MS-PBEl run on NbS₂ (space group Cmcm, orthorhombic) finished: DOS within ~0.4 eV of EF = 0.692 states/eV per atom
r²SCAN run on Mg3Hf2 (space group R-3m), (11-20) surface, 6.3 Å film finished: theoretical Eg = 0.0 eV
HSE06 run on Ca₂AgIn(100) slab (space group Pmma, orthorhombic), slab thickness = 10.5 Å (remark: doubtful) finished: DOS within ~0.2 eV of EF = 0.581 states/eV per atom
HSE06 run on Hf₄BN₂ (space group Cmcm, orthorhombic), O substituting for N (ON), on 1 of 12 sublattice sites finished: DOS within ~0.4 eV of EF = 0.242 states/eV per atom